V-doped β-Ga2O3 (C2/m, 4.17% of Ga sites substituted, 1.6×10²¹ cm⁻³), periodic supercell, dopant charge state q = 0, site next to 6 O, undoped r2SCAN cell parameters, site point group m, SOC not included
functional: LAK on r2SCAN geometries
remark: not checked against measurements
calculated mean energy of the majority-spin V d level in the gap relative to the VBM: 2.11 eV
calculated majority-spin in-gap V d level, bottom relative to E_VBM: 1.95 eV
calculated maximum energy of the majority-spin V d-derived gap states above the VBM: 2.28 eV
occupation of the in-gap V d level in the majority-spin channel: 100 %
localization on V of the majority-spin V d level in the gap: 86 %